DFT results

freestanding ZrO2 membrane with (100) faces and 8 cation layers, derived from the tetragonal P42/nmc polymorph, indices referred to a 3.6 × 3.6 × 5.2 Å cell, in-plane lattice parameters optimized, as-cut areas used, clean surfaces by r2SCAN+rVV10 (remark: this method missed its lab check; the film left that phase as it relaxed, and what it became depends on the search) => interlayer relaxation between cation layers 1 and 2 relative to the bulk (numbered from the surface, averaged over both faces) -39.1 %, interlayer relaxation between cation layers 2 and 3 relative to the bulk (numbered from the surface, averaged over both faces) 45.2 %, interlayer relaxation between cation layers 3 and 4 relative to the bulk (numbered from the surface, averaged over both faces) -31.8 %, interlayer relaxation between cation layers 4 and 5 relative to the bulk (numbered from the surface, averaged over both faces) 41.1 %
a free-standing (001) film of 6 cation layers cut from polar orthorhombic (Pca21) HfO2, polar axis c, with 1 × (OH⁻ added on the positive face and H⁺ added on the negative face) per 26 Å² cell by r2SCAN+rVV10 (remark: not checked against measurements) => bulk-referenced out-of-plane strain between cation planes 1 and 2 (labeled from the face with positive bound polarization charge) -4.0 %, bulk-referenced out-of-plane strain between cation planes 2 and 3 (labeled from the face with positive bound polarization charge) -0.6 %, bulk-referenced out-of-plane strain between cation planes 3 and 4 (labeled from the face with positive bound polarization charge) -0.5 %, bulk-referenced out-of-plane strain between cation planes 4 and 5 (labeled from the face with positive bound polarization charge) 0.4 %, bulk-referenced out-of-plane strain between cation planes 5 and 6 (labeled from the face with positive bound polarization charge) -1.3 %